[PBE] GeBi2Te4, free-standing 2D crystal, +1% in-plane biaxial strain: electron affinity = 3.62 eV
[LDA] L21 MnNi2Ge, (110) surface, film thickness 8.1 Å: D(E) averaged from about 0.2 eV below to about 0.2 eV above EF = 0.624 states/eV per atom, degree of spin polarisation around EF = -21.66 %, max. atomic spin moment ms = 4.129 Bohr magnetons